DFT results

## Sr2AgMg in Amm2
DFT-PBEsol results
lowest optical-branch frequency at the BZ center (negative for an imaginary mode): 68.53 1/cm
λ: 0.242
mean free path of electrons at 300 K: 10.48 nm

## HfTi2Ru3Al6 in Imm2
MGGAC results
remark: doubtful
harmonic average of the effective mass of holes over crystal directions: 0.561 m_e

## MoPt2 in Immm, [100] axis strained by -1.5%, remaining dimensions unchanged
DFT-r2SCAN results
lowest optical-branch frequency at the BZ center (negative for an imaginary mode): 111.3 1/cm

## As2Se3 in P-3m1, +1.6% biaxial strain in the (0001) plane
DFT (LDA) results
calculated minimum vertical band gap: 0.466 eV
lab value: unstrained As2Se3 (phase not stated): smallest direct gap 2.2 eV (single crystal, optical absorption and photoconduction)